Within DFT-r2SCAN, AgAuSn4 [I-4m2] is found to have an E_form of 0.10 eV atom⁻¹.
Li3Pb [Fm-3m] was studied in DFT-r2SCAN, where its E_form equals -0.39 eV atom⁻¹.
triclinic AuS2Br2 [#2] was studied in r2SCAN+rVV10, where its E_form equals -0.11 eV atom⁻¹.
Sr2Zn4AlGe3 [P-4m2] was studied in DFT-r2SCAN, where its E_form equals -0.41 eV atom⁻¹.
tetragonal SnInAgSe4 [#82] was studied in r2SCAN+rVV10, where its E_form equals -0.47 eV atom⁻¹.
orthorhombic LuK3B24 [#38] was studied in DFT-r2SCAN, where its E_form equals -0.19 eV atom⁻¹.
TaNb3V8 [P3m1] was studied in DFT-r2SCAN, where its E_form equals -0.08 eV atom⁻¹.
Within DFT-r2SCAN, rhombohedral Ag7Pd2Sr3 [#166] is found to have an E_form of -0.27 eV atom⁻¹.
monoclinic Ga2IrSc8 [#12] was studied in DFT-r2SCAN, where its E_form equals -0.50 eV atom⁻¹.
orthorhombic Zn4PtIrLa2 [#38] was studied in DFT-r2SCAN, where its E_form equals -0.67 eV atom⁻¹.
MnNi6Zn3 [P21/m] was studied in DFT-r2SCAN, where its E_form equals -0.19 eV atom⁻¹.
tetragonal AlZn2AuBa [#107] was studied in DFT-r2SCAN, where its E_form equals -0.39 eV atom⁻¹.